With HSE06, we obtain for Ba1 Ca1 H2 N2 in I4/mcm, no. 140 a magnetic moment per atom of 0.00 μ_B/atom. With r²SCAN, we obtain for Mn6Ir2N in I4/mmm a magnetic moment per atom of 0.00 μ_B/atom. Calculations on tungsten dibromide dioxide (WO₂Br₂) in Cc, no. 9 with vdW-DF3-opt2 yield a magnetic moment per atom of 0.00 μ_B/atom. With GGA-PBE, we obtain for Mg3 Ni1 O4 in Pm3̄m, no. 221 a magnetic moment per atom of 0.00 μ_B/atom. Calculations on Ni5 Se2 Si1 in I4/mmm, no. 139 with r2SCAN+rVV10 yield a magnetic moment per atom of 0.00 μ_B/atom. Calculations on Cr1 Nd1 O1 S1 in P4/nmm, no. 129 with r²SCAN (remark: 4f moments left out) yield a magnetic moment per atom of 0.00 μ_B/atom. With GGA-PBE, we obtain for As1 K1 in P2₁2₁2₁, no. 19 a magnetic moment per atom of 0.00 μ_B/atom. With r2SCAN+U, we obtain for Cl6 Mn1 Ra2 in Fm3̄m, no. 225 a magnetic moment per atom of 0.00 μ_B/atom. With r2SCAN+rVV10, we obtain for Mn1 Ni1 P1 in P6̄2m, no. 189 a magnetic moment per atom of 0.00 μ_B/atom. Calculations on pyrochlore potassium tantalum oxide with r²SCAN yield a magnetic moment per atom of 0.00 μ_B/atom. Calculations on Au4Al in P4/m with r²SCAN yield a magnetic moment per atom of 0.00 μ_B/atom. With GGA-PBE, we obtain for Se9 Sn1 in C2, no. 5 a magnetic moment per atom of 0.00 μ_B/atom. With r²SCAN, we obtain for SrPd2AuSi2 in Cmmm a magnetic moment per atom of 0.00 μ_B/atom. With r2SCAN+rVV10, we obtain for Ba3LaSb3 in Cc a magnetic moment per atom of 0.00 μ_B/atom. With HSE06, we obtain for Ba2 Nb1 O6 Tl1 in Amm2, no. 38 a magnetic moment per atom of 0.00 μ_B/atom. Calculations on Cd1 Mg1 O4 Pb1 in Cmc2₁, no. 36 with r²SCAN yield a magnetic moment per atom of 0.00 μ_B/atom.